| formula | symmetry | case | functional | remark | result |
|---|---|---|---|---|---|
| Hf2RuPt | Pmmm | - | SevenNet-0 (machine-learned potential) | doubtful: it relaxed to a cell whose proportions differ from the given one's by over 8% | VRH shear modulus G 14.05 GPa; Young's modulus (Voigt–Reuss–Hill average) 41.15 GPa; Γ-point frequency of the computational cell's topmost phonon branch 131.2 cm⁻¹; Voigt-Reuss-Hill Poisson ratio ν_VRH 0.465; isotropic aggregate V_P 3.710 km/s; polycrystalline shear wave velocity 0.955 km/s |
| La4ScGa3O12 | P-1 | fixed La4AlGa3O12 cell | PET-OMat-S (machine-learned potential) | - | VRH shear modulus G 84.97 GPa; Young's modulus (Voigt–Reuss–Hill average) 222.3 GPa; Voigt-Reuss-Hill Poisson ratio ν_VRH 0.308; isotropic aggregate V_P 6.639 km/s; polycrystalline shear wave velocity 3.498 km/s; Debye temperature from elastic constants 509.0 K |
| Li2Ti3VO8 | P4332 | - | PET-OMat-S (machine-learned potential) | not the ground state | VRH shear modulus G 61.56 GPa; Young's modulus (Voigt–Reuss–Hill average) 157.3 GPa; elastic constant C11 177.4 GPa; elastic constant C12 87.97 GPa; elastic constant C44 76.29 GPa; Voigt-Reuss-Hill Poisson ratio ν_VRH 0.277 |
| Co2TiCu2 | R-3m | - | SevenNet-0 (machine-learned potential) | - | VRH shear modulus G 17.03 GPa; Young's modulus (Voigt–Reuss–Hill average) 48.37 GPa; elastic constant C11 121.6 GPa; elastic constant C12 70.60 GPa; elastic constant C13 98.34 GPa; elastic constant C33 186.8 GPa |
| Cd4SeTe3 | P3m1 | - | Stillinger-Weber (force field) | - | VRH shear modulus G 21.98 GPa; Young's modulus (Voigt–Reuss–Hill average) 56.73 GPa; elastic constant C11 75.84 GPa; elastic constant C12 31.54 GPa; elastic constant C13 27.88 GPa; elastic constant C33 79.71 GPa |
| Ga2Al2BP5 | R3m | - | GFN1-xTB (tight binding) | - | VRH shear modulus G 39.22 GPa; Young's modulus (Voigt–Reuss–Hill average) 101.3 GPa; elastic constant C11 132.1 GPa; elastic constant C12 60.51 GPa; elastic constant C13 43.94 GPa; elastic constant C33 167.1 GPa |
| K4Te3Se | Pm | - | PET-OMat-S (machine-learned potential) | - | VRH shear modulus G 6.70 GPa; Young's modulus (Voigt–Reuss–Hill average) 17.14 GPa; Voigt-Reuss-Hill Poisson ratio ν_VRH 0.279; isotropic aggregate V_P 2.475 km/s; polycrystalline shear wave velocity 1.370 km/s; Debye temperature from elastic constants 137.7 K |
| VNiBi | P63/mmc | - | SevenNet-0 (machine-learned potential) | not the ground state | VRH shear modulus G 14.78 GPa; Young's modulus (Voigt–Reuss–Hill average) 42.41 GPa; Γ-point frequency of the computational cell's topmost phonon branch 198.3 cm⁻¹; Voigt-Reuss-Hill Poisson ratio ν_VRH 0.434; isotropic aggregate V_P 3.458 km/s; polycrystalline shear wave velocity 1.177 km/s |
| BaCaZn2 | R3m | - | PET-MAD-S 1.6 (machine-learned potential) | - | VRH shear modulus G 7.36 GPa; Young's modulus (Voigt–Reuss–Hill average) 19.37 GPa; elastic constant C11 30.45 GPa; elastic constant C12 15.14 GPa; elastic constant C13 11.79 GPa; elastic constant C33 22.39 GPa |
| Mg2Hg2S3Te | R3m | - | MACE-MPA-0+D3(BJ) (machine-learned potential) | - | VRH shear modulus G 12.72 GPa; Young's modulus (Voigt–Reuss–Hill average) 35.03 GPa; elastic constant C11 72.33 GPa; elastic constant C12 38.88 GPa; elastic constant C13 32.39 GPa; elastic constant C33 73.63 GPa |
| Cu4TeSe5 | I4/m | - | MACE-MPA-0 (machine-learned potential) | - | VRH shear modulus G 27.01 GPa; Young's modulus (Voigt–Reuss–Hill average) 72.44 GPa; elastic constant C11 123.6 GPa; elastic constant C12 62.90 GPa; elastic constant C13 47.86 GPa; elastic constant C33 120.3 GPa |
| Ag3Cd2BiO6 | C2/m | - | MACE-MPA-0 (machine-learned potential) | - | VRH shear modulus G 22.40 GPa; Young's modulus (Voigt–Reuss–Hill average) 61.67 GPa; Voigt-Reuss-Hill Poisson ratio ν_VRH 0.377; isotropic aggregate V_P 3.995 km/s; polycrystalline shear wave velocity 1.777 km/s; Debye temperature from elastic constants 233.8 K |
| CdCrRh4Ga2 | P4/mmm | - | PBEsol | - | VRH shear modulus G 74.74 GPa; Young's modulus (Voigt–Reuss–Hill average) 199.8 GPa; Γ-point frequency of the computational cell's topmost phonon branch 265.0 cm⁻¹; maximum spin magnetic moment on a single atom 2.481 μ_B; Voigt-Reuss-Hill Poisson ratio ν_VRH 0.337; isotropic aggregate V_P 5.344 km/s |
| YbSb2O4I | P4/mmm | - | r²SCAN | - | VRH shear modulus G 36.70 GPa; Young's modulus (Voigt–Reuss–Hill average) 91.33 GPa; elastic constant C11 176.1 GPa; elastic constant C12 94.61 GPa; elastic constant C13 18.66 GPa; elastic constant C33 52.38 GPa |
| TlSbSeTe | R3m | - | PET-OMAD-S (machine-learned potential) | - | VRH shear modulus G 17.21 GPa; Young's modulus (Voigt–Reuss–Hill average) 43.53 GPa; elastic constant C11 61.08 GPa; elastic constant C12 18.24 GPa; elastic constant C13 23.75 GPa; elastic constant C33 33.44 GPa |
| Ba5LiZn4 | P4/mmm | - | PET-MAD-S 1.6 (machine-learned potential) | - | VRH shear modulus G 11.87 GPa; Young's modulus (Voigt–Reuss–Hill average) 29.61 GPa; elastic constant C11 34.62 GPa; elastic constant C12 11.88 GPa; elastic constant C13 13.34 GPa; elastic constant C33 29.50 GPa |
| Au5AgSb | P4/mmm | - | PET-OMat-S (machine-learned potential) | - | VRH shear modulus G 14.62 GPa; Young's modulus (Voigt–Reuss–Hill average) 41.73 GPa; elastic constant C11 110.8 GPa; elastic constant C12 81.67 GPa; elastic constant C13 90.47 GPa; elastic constant C33 116.4 GPa |
| Hf6ZrTiN2 | P4/mmm | - | SevenNet-l3i5 (machine-learned potential) | - | VRH shear modulus G 32.54 GPa; Young's modulus (Voigt–Reuss–Hill average) 89.67 GPa; elastic constant C11 182.5 GPa; elastic constant C12 91.28 GPa; elastic constant C13 93.01 GPa; elastic constant C33 184.0 GPa |
| Cd7S5SeTe | R3m | - | MACE-MPA-0 (machine-learned potential) | - | VRH shear modulus G 24.29 GPa; Young's modulus (Voigt–Reuss–Hill average) 64.41 GPa; elastic constant C11 91.41 GPa; elastic constant C12 47.79 GPa; elastic constant C13 44.66 GPa; elastic constant C33 96.93 GPa |
| Y4IrS3 | Cmmm | - | SevenNet-0 (machine-learned potential) | - | VRH shear modulus G 30.60 GPa; Young's modulus (Voigt–Reuss–Hill average) 80.74 GPa; Voigt-Reuss-Hill Poisson ratio ν_VRH 0.320; isotropic aggregate V_P 4.379 km/s; polycrystalline shear wave velocity 2.255 km/s; Debye temperature from elastic constants 267.4 K |
| ScPt7 | Fm-3m | - | PET-OMAD-S (machine-learned potential) | - | VRH shear modulus G 79.24 GPa; Young's modulus (Voigt–Reuss–Hill average) 214.5 GPa; elastic constant C11 314.5 GPa; elastic constant C12 208.4 GPa; elastic constant C44 103.7 GPa; Voigt-Reuss-Hill Poisson ratio ν_VRH 0.353 |
| Na2TlInI4 | Imma | - | PET-MAD-S 1.6 (machine-learned potential) | - | VRH shear modulus G 7.01 GPa; Young's modulus (Voigt–Reuss–Hill average) 18.39 GPa; Voigt-Reuss-Hill Poisson ratio ν_VRH 0.312; isotropic aggregate V_P 2.316 km/s; polycrystalline shear wave velocity 1.210 km/s; Debye temperature from elastic constants 120.0 K |
| Sn2Zr2S7Se | P3m1 | - | PET-OMat-S+D3(BJ) (machine-learned potential) | - | VRH shear modulus G 24.98 GPa; Young's modulus (Voigt–Reuss–Hill average) 61.91 GPa; elastic constant C11 130.6 GPa; elastic constant C12 32.77 GPa; elastic constant C13 13.15 GPa; elastic constant C33 40.04 GPa |
| Hf4N3 | C2/m | - | PET-MAD-S 1.6 (machine-learned potential) | - | VRH shear modulus G 133.0 GPa; Young's modulus (Voigt–Reuss–Hill average) 328.0 GPa; Voigt-Reuss-Hill Poisson ratio ν_VRH 0.233; isotropic aggregate V_P 5.301 km/s; polycrystalline shear wave velocity 3.128 km/s; Debye temperature from elastic constants 436.7 K |
| Sc2PSbO8 | Cmmm | - | SevenNet-0 (machine-learned potential) | - | VRH shear modulus G 95.49 GPa; Young's modulus (Voigt–Reuss–Hill average) 243.5 GPa; Voigt-Reuss-Hill Poisson ratio ν_VRH 0.275; isotropic aggregate V_P 8.091 km/s; polycrystalline shear wave velocity 4.508 km/s; Debye temperature from elastic constants 673.7 K |
| Mn4Co3Pt | P4/mmm | - | PET-OMat-S (machine-learned potential) | - | VRH shear modulus G 79.14 GPa; Young's modulus (Voigt–Reuss–Hill average) 210.3 GPa; elastic constant C11 264.9 GPa; elastic constant C12 149.4 GPa; elastic constant C13 182.9 GPa; elastic constant C33 295.1 GPa |
| ZnMn2TiO6 | R3 | - | PET-OMat-S (machine-learned potential) | - | VRH shear modulus G 62.02 GPa; Young's modulus (Voigt–Reuss–Hill average) 162.0 GPa; elastic constant C11 275.2 GPa; elastic constant C12 112.2 GPa; elastic constant C13 76.56 GPa; elastic constant C33 198.1 GPa |
| Ag2ZnIn2S5 | Cm | - | PET-MAD-S 1.6 (machine-learned potential) | - | VRH shear modulus G 15.62 GPa; Young's modulus (Voigt–Reuss–Hill average) 42.98 GPa; Voigt-Reuss-Hill Poisson ratio ν_VRH 0.376; isotropic aggregate V_P 4.066 km/s; polycrystalline shear wave velocity 1.814 km/s; Debye temperature from elastic constants 212.8 K |
| Mo4Au | Fmmm | - | EAM (force field) | - | VRH shear modulus G 80.54 GPa; Young's modulus (Voigt–Reuss–Hill average) 214.7 GPa; Voigt-Reuss-Hill Poisson ratio ν_VRH 0.333; isotropic aggregate V_P 5.175 km/s; polycrystalline shear wave velocity 2.589 km/s; Debye temperature from elastic constants 342.8 K |
| Mo3S4Se2 | Cm | - | PET-MAD-S 1.6+D3(BJ) (machine-learned potential) | - | VRH shear modulus G 34.16 GPa; Young's modulus (Voigt–Reuss–Hill average) 82.00 GPa; Voigt-Reuss-Hill Poisson ratio ν_VRH 0.200 |
| CsMgIrCl6 | P312 | - | PBEsol | - | VRH shear modulus G 8.60 GPa; Young's modulus (Voigt–Reuss–Hill average) 22.54 GPa; elastic constant C11 37.89 GPa; elastic constant C12 14.91 GPa; elastic constant C13 12.43 GPa |
| Pd9Ni2S | P4/mmm | - | MACE-MPA-0 (machine-learned potential) | - | VRH shear modulus G 40.27 GPa; Young's modulus (Voigt–Reuss–Hill average) 110.6 GPa; elastic constant C11 184.0 GPa; elastic constant C12 133.3 GPa; elastic constant C13 125.3 GPa; elastic constant C33 169.9 GPa |